bare W(110) versus amorphous Si3N4 with 4.3 NH2 and 4.3 NH per nm², initial uptake of MoCl5 after the inhibitor aniline (100 Pa; a full layer wherever it stays), precursor at 10 Pa; transition-state theory on rev-vdW-DF2//r2SCAN+rVV10 (no better than guessing on published processes) (remark: this method missed its lab check on sticking probabilities; first steps on ideal surfaces, not a film's selectivity; one patch of a glass that a learned potential made; the limits are for a further step that takes 1 s or no time; the slab has a lower form; this approach missed its lab check on selectivity; uptake on Si3N4 may be too high; uptake on W(110) may be too high); lower limit of log10 of the uptake rate on W(110) over that on Si3N4 (550 °C) 0.4; upper limit of log10 of the uptake rate on W(110) over that on Si3N4 (550 °C) 1.4